Simulation summary

* ZrPt7Ge2 (I4/mmm): DFT-PBEsol softest optical mode frequency at q = 0 (negative if unstable) 61.61 cm^-1
* RuCo2Ni2Al5 (Cm): DFT-PBEsol (remark: doubtful: it relaxed to a cell whose proportions differ from the given one's by over 8%) softest optical mode frequency at q = 0 (negative if unstable) 119.1 cm^-1
* Fe3AlSi2 (P4/mmm): MACE-MPA-0 (machine-learned potential) softest optical mode frequency at q = 0 (negative if unstable) 158.4 cm^-1
* IrPt3Ni3 (R-3): DFT-PBEsol softest optical mode frequency at q = 0 (negative if unstable) 98.32 cm^-1
* Y6Bi3TeSe2 (C2/m): PET-OMat-S (machine-learned potential) softest optical mode frequency at q = 0 (negative if unstable) 47.38 cm^-1
* ZrMoO4 (I41/amd): MACE-MPA-0 (machine-learned potential) softest optical mode frequency at q = 0 (negative if unstable) -87.56 cm^-1
* In5PAs2Sb2 (I-4m2): PET-OMat-S (machine-learned potential) softest optical mode frequency at q = 0 (negative if unstable) 34.11 cm^-1
* Hf3CSb (Cmcm): MACE-MPA-0 (machine-learned potential) softest optical mode frequency at q = 0 (negative if unstable) 73.05 cm^-1
* CdIn2GeAs4 (I-42m): DFT-PBEsol softest optical mode frequency at q = 0 (negative if unstable) 45.37 cm^-1
* CdHgZn3Se5 (Imm2): DFT-PBEsol softest optical mode frequency at q = 0 (negative if unstable) 25.62 cm^-1
* Ru5Ir4 (I4/mmm): PET-MAD-S 1.6 (machine-learned potential) softest optical mode frequency at q = 0 (negative if unstable) 105.2 cm^-1
* La3Pd6Zn2Al (P-3m1): DFT-PBEsol softest optical mode frequency at q = 0 (negative if unstable) 40.68 cm^-1